r²SCAN+rVV10 run on SnSSe/HfSe2 heterobilayer (SnSSe on top, ordered Se-Sn-S from the bottom) under interlayer sliding from AbC AbC to AbC BcA stacking, stacking order: bottom → top, anions: uppercase, in-plane lattices: strained to match (remark: not checked against measurements) finished: lattice constant a = 3.742 Å, HfSe2 layer biaxial strain = -0.16 %, ε_biax of the SnSSe (Se-Sn-S from the bottom) layer = 0.16 %, magnitude of the vacuum-level difference across a freestanding SnSSe layer on this lattice = 0.302 V, change in the vacuum-to-vacuum electric potential difference, top minus bottom = -59.7 mV, switchable P_2D (half the absolute change in vertical dipole per area) = 0.264 pC/m
DFT-LDA run on bilayer Al2Te3 in the α-In2Se3 structure, fourfold sides facing inward, on the sliding path from AcBbA BcCaB to AcBbA CaAbC stacking, stacking listed bottom to top, anions in uppercase (remark: not checked against measurements) finished: lattice constant a (taken from the isolated layer and kept fixed) = 4.035 Å, change in the vacuum-to-vacuum electric potential difference, top minus bottom = 33.8 mV, switchable P_2D (half the absolute change in vertical dipole per area) = 0.150 pC/m, max. interlayer shear stress = 301 MPa, 2D elastic stiffness constant C11 of the monolayer = 80.4 N/m, 2D elastic stiffness constant C12 of the monolayer = 27.4 N/m
optB86b-vdW run on a bilayer of HfSSe (S-Hf-Se from the bottom) on HfSe2 sliding from AbC AcB to AbC BaC stacking, sites lettered from the bottom, anions in capitals, strained to a common lattice (remark: not checked against measurements) finished: lattice constant a = 3.698 Å, change in the vacuum-to-vacuum electric potential difference, top minus bottom = -94.5 mV, switchable P_2D (half the absolute change in vertical dipole per area) = 0.419 pC/m
DFT-LDA run on PtSSe (Se-Pt-S from the bottom) on SnS2 bilayer as its top layer slides from the AbC AcB into the AbC BaC stacking, stacking order: bottom → top, anions: uppercase, in-plane lattices: strained to match (remark: not checked against measurements) finished: lattice constant a = 3.607 Å, change in the vacuum-to-vacuum electric potential difference, top minus bottom = -278.5 mV, switchable P_2D (half the absolute change in vertical dipole per area) = 1.233 pC/m, Eb for sliding out of AbC AcB stacking = 28.57 meV per unit cell, ΔEb/A for sliding out of AbC AcB stacking = 2.535 meV/Å^2, Eb for sliding out of AbC BaC stacking = 10.77 meV per unit cell